## amorphous-phase GeSe, one Ar atom, at one cell's bottleneck, centred 2.47 Å from the nearest atom of the undisturbed glass, closest contact Ar to Se 3.08 Å
r²SCAN on r²SCAN+rVV10 geometries results
remark: not checked against measurements; a learned potential made the glass; bonds of the glass change; what the saddle joins is unconfirmed; the barrier is only a lower bound for its path; a lower path may be missing
barrier to permeation (highest point of the easiest path through the glass, relative to the free gas): 2.06 eV
barrier to diffusion (highest point of the easiest path through the glass, relative to the lowest site): 1.53 eV

## Ni2Al3 (P-3m1, trigonal), Os diffusing by the vacancy mechanism, on Al's site, paired with a vacancy of Al
PBEsol on r²SCAN geometries results
remark: the same calculation in r2SCAN missed its lab check
activation energy of diffusion at a fixed vacancy concentration: 1.13 eV

## amorphous Ga-Zn oxide (Ga:Zn = 1:1), O atom (bonded to 2 Ga and 1 Zn; 3.83 Å from the defect) at interstitial H (charge -1; as H on metal; nearest metals Zn at 1.6 Å, Zn at 1.8 Å, Ga at 3.1 Å, Ga at 3.1 Å and Zn at 3.3 Å)
r2SCAN results
remark: not checked against measurements; a learned potential made the glass; usually not the lowest form at this charge; without the cell's charged background, about 0.2 eV higher per unit of positive charge; with the core hole its sign may differ
initial-state O 1s binding-energy shift (relative to its element's mean in the defect-free film): 0.34 eV
initial-state O 1s binding-energy shift (relative to the same atom without the defect): 0.07 eV

## reaction Ni(CH2CHCH2)(Cp)* → Ni(CH2CHCH)(Cp)* + H* on Si-terminated NiSi2(111) precovered with 15.6 Ni per nm², 1.15 nm² cell
rev-vdW-DF2 results
remark: this method missed its lab check on clean surfaces' barriers
activation barrier from the adsorbed reactant: 1.08 eV
energy of the transition state relative to the gas-phase reactant: -1.39 eV

## monolayer GaSe-type AlS on a polar α-In2Se3-type Ga2S3 monolayer, 1×1 on 1×1 cells, the polar layer strained to fit, the polar layer's dipole towards GaSe-type AlS, which lies on its fourfold side
rev-vdW-DF2 results
remark: not checked against measurements; this method probably binds layers somewhat too strongly
interlayer binding energy: 16.57 meV/Å²

## amorphous In-Ga-O with In:Ga = 2:1, Ga atom (neighbours O at 1.80, 1.80, 1.86 and 1.88 Å; nearest metal In at 2.91 Å; 2.94 Å from the defect) at an O vacancy (charge +2; the missing O was bonded to 1 In and 2 Ga; nearest metals Ga at 2.6 Å, In at 2.7 Å, In at 2.9 Å, Ga at 2.9 Å and Ga at 3.5 Å)
LAK ΔSCF on r²SCAN geometries results
remark: not checked against measurements; a learned potential made the glass; includes a lasting rearrangement of the glass; without the cell's charged background, about 0.2 eV higher per unit of positive charge
core-level Ga 2p binding-energy shift (relative to its element's mean in the defect-free film): -0.23 eV

## inward diffusion of F at the Si-terminated PtSi(011) surface, axes b < a < c, the most weakly bound atom of an adsorbed layer of 5.1 F atoms/nm² (4 per cell), with the others left on the surface, from its most stable site up to 2.37 Å deep to that 2.37 to 4.73 Å deep
BEEF-vdW + harmonic transition-state theory on rescaled rev-vdW-DF2 geometries and vibrations results
remark: not checked against measurements
log10 of the rate constant in s⁻¹ (200 °C): -7.2
log10 of the rate constant in s⁻¹ (300 °C): -3.7
log10 of the rate constant in s⁻¹ (400 °C): -1.3

## bare (0001)-oriented Ru, band of the C-H stretch of CH3 bonded to N (the 5th highest in wavenumber of 7 such; 2 modes per cell) at the reacting site after the step Ta(NMe2)5 → Ta(NMe2)4* + NMe2*, 1.0 nm² cell
r²SCAN+rVV10 results
remark: not checked against measurements; the product may have lower forms
infrared intensity (per cell, field normal to the surface): 0.4 km/mol

## initially bare Si(111), with adatoms and rest atoms (2×2), after adsorbing 7.8 Br per nm², 1.53 nm² cell
r²SCAN+rVV10 results
remark: a rebuilt layer, which a real surface needn't reach; from a provisional projection
mean ICOHP of the intact back bonds to Si before the modification (surface Si bonded to 1 Br of the added atoms): -5.07 eV
mean ICOHP of the intact back bonds to Si after the modification (surface Si bonded to 1 Br of the added atoms): -5.54 eV

## gallium mononitride, Fe-Ge pair (Fe(Ga)–Ge(Ga)), charge 0, spin 2, about C1 symmetry, nucleus: Ge with 4 N at 1.83 to 1.89 Å, part of the defect, 3.22 Å from the atom with the most spin
DD-PBE0 on HSE06 geometries results
quadrupole coupling eQVzz/h of ⁷³Ge: 18.4 MHz
net spin on the atom (in its Voronoi cell): 0.005 electrons

## added Rh atom in a-Nb2O5, mean over cells' lowest sites
DD-PBE0 on r²SCAN geometries results
remark: not checked against measurements; a learned potential made the glass
transition level above valence band (+3/+1): 2.96 eV
transition level above valence band (+1/-1): 3.71 eV

## third intermediate in the aqueous cleavage of the Si-O bond of Si(NH2)2(OH)-OSiH3 (a cluster model of silicon oxynitride) by two HF, 3 further explicit waters, etchant at 1 mol/L, its parts already together, associative path; at this point: adduct
B3LYP-D4/C-PCM results
Si-O distance (bond to the leaving group): 1.727 Å
Si-F distance (new bond): 1.724 Å
angle between the new bond and the bond to the leaving group: 91 degrees

## the reaction CH3OH* → CH3O* + H* on Mo(110) precovered with 7.1 CO per nm², 1.12 nm² cell
optB88-vdW//rev-vdW-DF2 results
remark: the same calculation in rev-vdW-DF2 missed its lab check on clean surfaces' barriers; the barrier may be too high, as the path starts above the reactants' lowest state; any barrier to entering the layer is left out
energy of the transition state relative to the gas-phase reactant: -0.74 eV

## amorphous-phase HfSiO4, reaction Hf-O + CH3OH → Hf-OCH3 + H-O of one molecule with one Hf-O bond, at one 2.19 Å bond picked as typical, with the attacked Hf bonded to 7 O, and the leaving O to 1 Si and 2 Hf at angles of 87° and 136° to the bond
r²SCAN+rVV10 results
remark: a learned potential made the glass; other bonds change too
zero-point correction to the energy of the molecule beside the bond before it reacts (relative to the free gas and the empty glass): 0.09 eV

## zero-bias MIM junction of FE ZrO2(001) (Pca2_1) with Mo(110) on both sides, 8 cation planes thick, bcc Mo strained to fit the film, abrupt single-domain model, polarization counted from cubic fluorite, with 1/2 O removed and 1/2 F added for each outermost cation at its top interface, at the bottom electrode
TASK on r²SCAN+rVV10 geometries results
remark: the same calculation in r2SCAN+rVV10 missed its lab check; includes any change in the interface's bonding
change in the electron barrier on polarization switching (pointing away from the electrode minus toward it): 0.04 eV

## elementary step SiH3Cl* → SiH2Cl* + H* on the Cl-precovered (8.8 per nm²) Si-terminated RhSi(011) surface of MnP type, axes b < a < c, 1.58 nm² cell
rev-vdW-DF2 results
remark: this method missed its lab check on clean surfaces' barriers; it binds differently on the clean surface
energy of the transition state less that on the clean surface, both relative to the gas: 0.72 eV